Calculated properties

When a Hf atom (in C3H9HfNO; bonded to N and O, and to 3 O of the surface) of the adsorbed product of the step (O)2Hf(NEtMe)2* + H2O → (O)2Hf(NEtMe)(OH)* + HNEtMe (earlier: Hf(NEtMe)4 binds at O-H and loses NEtMe as HNEtMe, then the grafted group loses NEtMe as HNEtMe to another O-H) on monoclinic HfO2(-111) hydroxylated to 2.3 bridged and 2.3 terminal OH groups/nm² (adsorbate coverage of 0.76 per nm²) is calculated with r2SCAN ΔSCF on r2SCAN+rVV10 geometries (remark: its lab check passed, but had no case like this; its calibration, in a metal, may not carry over; the product may have lower forms; less sure for a transition metal in a compound), the Hf 4f7/2 BE (vs. E_vac of the adsorbate-free surface, one-point calibration to experiment) is 20.81 eV.
We ran HSE06 ΔSCF on r2SCAN+rVV10 geometries on a Hf atom (in C8H21HfO4; bonded to 4 O, and to 2 O of the surface) of reacted Hf(OEt)4 (turned into C8H21HfO4 (with H from the slab, on O)) on α-cristobalite SiO2(101) with 4.9 Q³ silanols/nm² (adsorbate coverage of 0.61 per nm²) (remark: its lab check passed, but had no case like this; its calibration, in a metal, may not carry over; other products may be lower; less sure for a transition metal in a compound) and found that its Hf 4f7/2 BE (vs. E_vac of the adsorbate-free surface, one-point calibration to experiment) is 21.42 eV.